First-principles data

With MACE-MPA-0 (machine-learned potential), we obtain for the V(Y)× defect (next to 3 As, 1 S and 2 Te) in Y₆As₃TeS₂ (C2/m) (36-atom supercell, referenced to the pure elements) a defect formation energy of 2.1 eV. With SCAN+rVV10, we obtain for the Ge(Ga)× defect in PtGaGe (F4̄3m) (24-atom supercell, referenced to the pure elements) (remark: doubtful: it includes the strain energy of another functional's geometry) a defect formation energy of 0.3 eV. Calculations on a neutral Sb-on-Sc antisite (next to 6 Sb) in Sc3Sb2S (P-3m1) (24-atom cell, from the pure elements) with HSE06 hybrid DFT (remark: doubtful: it includes the strain energy of another functional's geometry) yield a defect formation energy of 3.6 eV. With DFT (PBEsol), we obtain for the Ga(Al)× defect (site 2 of 2) in ordered Ga₀.₂₅Al₀.₇₅As (I4̄2m) (32-atom supercell, referenced to the pure elements) a defect formation energy of 0.3 eV. With r2SCAN meta-GGA, we obtain for the Hᵢ× defect in Ti₄MoSi₃ (Cmmm) (32-atom supercell, referenced to the pure elements) a defect formation energy of -0.4 eV. With DFT-LDA, we obtain for the Si(Sn)× defect in SnSi₁₀C (Pm) (72-atom supercell, referenced to the pure elements) (remark: doubtful: it includes the strain energy of another functional's geometry) a defect formation energy of -0.4 eV. Calculations on a neutral O vacancy in Rb2K2OBr2 (I4/mmm) (35-atom cell, from the pure elements) with r²SCAN+D3(BJ)-ATM yield a defect formation energy of 5.0 eV. Calculations on the Zr(Nb)× defect in Zr₄TiNbN₆ (P3m1) (48-atom supercell, referenced to the pure elements) with r2SCAN meta-GGA yield a defect formation energy of -1.7 eV. With r²SCAN+rVV10, we obtain for the V(Te)× defect (next to 1 Mo and 2 Ti) in ordered TiW₀.₅Mo₀.₅Te₄ (Pmm2) (24-atom supercell, referenced to the pure elements) a defect formation energy of 1.6 eV. With HSE06 hybrid DFT, we obtain for a neutral Hf interstitial in Hf5In3 (P63/mcm) (32-atom cell, In-rich) (remark: doubtful: it includes the strain energy of another functional's geometry) a defect formation energy of 3.2 eV. With HSE06 hybrid DFT, we obtain for the Cuᵢ× defect in ordered Sn₀.₅Ge₀.₅ (P6̄m2) (36-atom supercell, Ge-rich conditions) (remark: doubtful: it includes the strain energy of another functional's geometry) a defect formation energy of 1.2 eV. With MACE-MPA-0+D3(BJ) (machine-learned potential), we obtain for a neutral P vacancy (site 2 of 6) in In8P6AsSb (Pm) (32-atom cell, from the pure elements) a defect formation energy of 1.5 eV. With mBEEF, we obtain for a neutral Br interstitial in MoOBr4 (I4) (30-atom cell, from the pure elements) (remark: doubtful: it includes the strain energy of another functional's geometry) a defect formation energy of 1.5 eV. With r2SCAN meta-GGA, we obtain for the V(Cd)× defect in LaPdCd (P31m) (27-atom supercell, referenced to the pure elements) a defect formation energy of 1.5 eV. With HSE06 hybrid DFT, we obtain for a neutral Y-on-Sc antisite in Y5Sc3As8 (R-3m) (32-atom cell, from the pure elements) (remark: doubtful: it includes the strain energy of another functional's geometry) a defect formation energy of -0.5 eV. With DFT (PBEsol), we obtain for the V(Ru)× defect in La₂RuZn₃ (R3̄m) (24-atom supercell, referenced to the pure elements) a defect formation energy of 1.0 eV. With DFT (PBEsol), we obtain for a neutral Ta-on-Hf antisite (site 2 of 2) in Hf3Ta4C7 (C2/m) (42-atom cell, from the pure elements) a defect formation energy of 0.3 eV. Calculations on a neutral Rb vacancy in Cs3RbCu2P2 (Pm) (32-atom cell, from the pure elements) with mBEEF (remark: doubtful: it includes the strain energy of another functional's geometry) yield a defect formation energy of 0.6 eV. Calculations on a neutral Sc vacancy in ScFeGe (P4/nmm) (24-atom cell, from the pure elements) with HSE06 hybrid DFT (remark: doubtful: it includes the strain energy of another functional's geometry) yield a defect formation energy of 3.4 eV. Calculations on the V(Pt)× defect in CaLa₂Pt₂ (P4/mbm) (30-atom supercell, referenced to the pure elements) with r2SCAN meta-GGA yield a defect formation energy of 2.7 eV. With PET-OMAD-S (machine-learned potential), we obtain for the V(Ga)× defect (9-fold site) in Sr₂ZnGa₂ (C2/m) (30-atom supercell, referenced to the pure elements) a defect formation energy of 1.1 eV. Calculations on the V(Bi)× defect (8-fold site) in Bi₃O₄Br (P4/mmm) (32-atom supercell, referenced to the pure elements) with MACE-MPA-0+D3(BJ) (machine-learned potential) yield a defect formation energy of 6.0 eV. With r²SCAN-L, we obtain for the V(Hf)× defect in HfSn₂SiO₈ (I4̄m2) (48-atom supercell, referenced to the pure elements) (remark: doubtful: it includes the strain energy of another functional's geometry) a defect formation energy of 17.1 eV. With DFT (PBEsol), we obtain for the V(Zr)× defect in Zr₄NiCu (P4/mcc) (24-atom supercell, referenced to the pure elements) a defect formation energy of 2.5 eV.